Computed values

OH-terminated α-cristobalite SiO2(101) with 4.9 OH nm⁻² as single silanols, reaction Al-O-H* + Zr(NMe2)4 → Al-O-Zr(NMe2)3* + HNMe2 (next cycle's ligand exchange; following O-H* + AlMe3 → O-AlMe2* + CH4 and then O-AlMe2* + H2O → O-AlMe(OH)* + CH4 and then O-AlMe(OH)* + H2O → O-Al(OH)2* + CH4; the grafted Al is bonded to one O and one OH of the surface), computational cell spanning 1.63 nm^2 by r²SCAN+rVV10 (remark: other bonds change too; the starting surface has a lower form) → ZPE contribution to E_a (from the adsorbed state) -0.12 eV, ΔE_ZPE of the TS, referenced to infinitely separated reactants -0.04 eV, zero-point energy correction to the reaction energy (separated reactants to separated products) 0.05 eV